First-principles data

## Ca3Se4Sn (space group Cmmm, orthorhombic)
r²SCAN results
remark: doubtful
electron effective mass: 0.44 m_0

## AsBrTe (space group P3m1, trigonal)
rev-vdW-DF2 results
electron effective mass: 0.22 m_0